{"formula": "Cd4Se2STe", "sg": "Pm", "xc": "DFT-LDA", "maximum zone-centre phonon frequency ω_max of the modelled cell [cm^-1]": 269.9}
{"formula": "CaPbTi2O5S", "sg": "Amm2", "xc": "DFT (PBE)", "maximum zone-centre phonon frequency ω_max of the modelled cell [cm^-1]": 798.9}
{"formula": "AlB2-type tantalum diboride", "sg": "P6/mmm", "xc": "PET-MAD-S 1.6 (machine-learned potential)", "maximum zone-centre phonon frequency ω_max of the modelled cell [cm^-1]": 830.9}
{"formula": "CdHgTe2", "sg": "P-4m2", "xc": "Stillinger-Weber (force field)", "maximum zone-centre phonon frequency ω_max of the modelled cell [cm^-1]": 193.6, "mixing enthalpy with respect to F-43m CdTe and F-43m HgTe [meV per atom]": 0.02}
{"formula": "RbCdBr3 (rubidium cadmium bromide)", "sg": "Pm-3m", "xc": "DFT (PBEsol)", "maximum zone-centre phonon frequency ω_max of the modelled cell [cm^-1]": 185.2}
{"formula": "NaAgPtH4", "sg": "I-4m2", "xc": "MACE-MPA-0 (machine-learned potential)", "maximum zone-centre phonon frequency ω_max of the modelled cell [cm^-1]": 2030}
{"formula": "Ga4Sb3P", "sg": "P-43m", "xc": "DFT (PBE)", "maximum zone-centre phonon frequency ω_max of the modelled cell [cm^-1]": 289.4}
{"formula": "BaSrCoMnO5", "sg": "Pmmm", "xc": "PET-OMat-S (machine-learned potential)", "maximum zone-centre phonon frequency ω_max of the modelled cell [cm^-1]": 570.4, "mixing enthalpy with respect to P4/mmm Sr2CoMnO5 and P4/mmm Ba2CoMnO5 [meV per atom]": 7.852}
{"formula": "SnO2 (tin dioxide)", "sg": "P42/nmc", "xc": "r2SCAN+D3(BJ)", "maximum zone-centre phonon frequency ω_max of the modelled cell [cm^-1]": 742.5}
{"formula": "SnPbSe2", "sg": "P4/mmm", "xc": "AM05", "maximum zone-centre phonon frequency ω_max of the modelled cell [cm^-1]": 98.60}
{"formula": "BaSrH3NO6", "sg": "P-6", "xc": "PW91", "maximum zone-centre phonon frequency ω_max of the modelled cell [cm^-1]": 3565}
{"formula": "ZnCuF4", "sg": "I4/mcm", "xc": "SevenNet-0 (machine-learned potential)", "maximum zone-centre phonon frequency ω_max of the modelled cell [cm^-1]": 432.3}